Computed values

crystal & case & theory & remark & initial-state In 1s binding-energy shift (relative to its element's mean in the defect-free film) [eV] & initial-state In 1s binding-energy shift (relative to the same atom without the defect) [eV] \\
\hline
amorphous InGaZnO4 & In atom (bonded to 6 O; 2.81 Å from the defect) at interstitial H (charge -1; as H on metal; nearest metals Ga at 1.6 Å, In at 2.5 Å, In at 2.8 Å, In at 3.1 Å and Ga at 3.2 Å) & r²SCAN & not checked against measurements; a learned potential made the glass; usually not the lowest form at this charge; without the cell's charged background, about 0.2 eV higher per unit of positive charge; with the core hole its sign may differ & -0.64 & 0.01 \\